First-principles data

- alpha-Ga2O3, Ti replacing Ga (TiGa), defect charge +1, concentration 1e20 cm⁻³, carrier-phonon scattering not included: PBEsol (partly with r2SCAN force constants) + T-matrix and Boltzmann transport (remark: the same calculation in r2SCAN missed its lab check on dopants that give free carriers; the defect's scattering is probably a little low) 300 K lattice thermal conductivity k⊥c 14.6 W/m·K, phonon thermal conductivity parallel to the c-axis at T = 300 K 15.1 W/m·K
- rutile TiO2 supercell (8 formula units) containing 1 oxygen vacancy and 2 Y substituting for Ti, energetically preferred among sampled configurations, (110) thin film coherent with IrO2, P1 structure, axes a ≤ b of the rutile parent cell: DFT (LDA) (remark: the same calculation in r2SCAN+rVV10 missed its lab check; the rutile cell is partly reconstructed; functionals disagree on how polar it is; for one orientation of the dopants; the cell is polar, so this may be a frozen ferroelectric's response; r2SCAN+rVV10 missed a lab check of how strain shifts anatase's soft mode; undoped rutile TiO2 comes out much too soft) soft-mode wavenumber along a 223 cm^-1, wavenumber of the soft transverse optical phonon polarised along b 236 cm^-1, soft phonon frequency for polarization along c 76 cm^-1, ratio of the soft-mode dielectric strength to the ionic permittivity along a 0.15, fraction of the b-axis ionic permittivity due to the soft mode 0.14, relative contribution of the soft mode to the lattice dielectric constant along c 0.19
- Sn-doped monoclinic HfO2 (P21/c) with 6.25% of cation sites substituted, zero pressure, one Hf30Sn2O64 SQS: r2SCAN+rVV10 mean static k value at fixed strain 17.2, lowest principal static dielectric constant at constant strain 14.1, intermediate principal static dielectric constant at constant strain 17.9, highest principal static k value at fixed strain 19.5
- pair of neutral Ti and Fe atoms in vacuum, ΔE = E_pair − ΣE_atom, lowest electronic state identified: scalar-relativistic LDA (remark: not checked against measurements) pair potential V(r) at r = 0.2 Å 10625.9 eV, pair potential V(r) at r = 0.25 Å 6512.4 eV, pair potential V(r) at r = 0.3 Å 4163.3 eV, pair potential V(r) at r = 0.35 Å 2789.0 eV, pair potential V(r) at r = 0.4 Å 1956.4 eV, pair potential V(r) at r = 0.45 Å 1425.1 eV
- gaseous WCl4(OH)⁻, triplet, anion of: tetrachloro(hydroxo)tungsten: ωB97X-D3(BJ) q_Hirshfeld(W) 0.39 e, Hirshfeld q_min(Cl) -0.37 e, maximum Cl partial atomic charge (Hirshfeld) -0.24 e, Hirshfeld charge on the hydroxyl group -0.18 e, unpaired spin population on tungsten from Hirshfeld analysis 1.59, lowest spin population on an individual chlorine atom from Hirshfeld analysis 0.07
- Lu-doped layered hexagonal AlN (8.33% of cation sites, layers held flat), epitaxially strained to the (0001) plane of the wurtzite phase at -2% biaxial strain, single Al44Lu4N48 SQS: r2SCAN+rVV10 (remark: not checked against measurements) film energy relative to the wurtzite-type film 568.1 meV per formula unit
- an O vacancy near the interface of amorphous HfO2 on amorphous InGaZn4O7, 0.1 Å into the amorphous InGaZn4O7 from interface 2, total charge +2, reaction: H in the O vacancy + H on a nearby anion → the vacancy + H2: r2SCAN + harmonic transition-state theory (remark: one path at one site in one model; only H's modes are counted, with one too many at the saddle; no tunnelling; not checked against measurements) KIE (kH/kD) of the forward reaction at 125 °C 1.6, KIE (kH/kD) of the forward reaction at 400 °C 1.3
- benzotriazole adsorbed on Si(111), with one H on each top Si atom, coverage 0.87 per nm², intact: r2SCAN+rVV10 surface distortion energy 0.00 eV, E_def(adsorbate) 0.00 eV, interaction energy (E_int) of the distorted fragments, adsorbate and surface -0.39 eV, Ec^nl contribution to E_ads -0.30 eV
- splitting of a free MoOCl molecule into neutral MoCl and O fragments: ωB97M-V//ωB97X-D3(BJ) (remark: not checked against measurements) D_0 6.05 eV
- gas-phase dissociative electron attachment e⁻ + NiMe2 → NiMe + CH3⁻: PBE0-D3(BJ)//ωB97X-D3(BJ) (remark: not checked against measurements; a ground state's spin is unsure) thermodynamic threshold (T = 0 K) 1.93 eV
- Al3Nb [I4/mmm], Nb vacancy, D022 structure: DFT (r2SCAN) point-defect relaxation volume from a 108-site supercell calculation -2.6 Å³
- Si2N2O [Cmc21], Al on Si's site next to a vacancy of O, charge 0, spin 1/2, about C1 symmetry, nucleus: N with 2 Si at 1.69 to 1.70 Å and 1 Al at 1.80 Å, 3.88 Å from the atom with the most spin: r2SCAN on HSE06 geometries (remark: this charge is never the stable one; in a test radical the isotropic part was over 25% off the all-electron value) isotropic hyperfine parameter A_iso of ¹⁴N 10.1 MHz, ¹⁴N anisotropic hyperfine constant b (A∥ = a + 2b) 1.55 MHz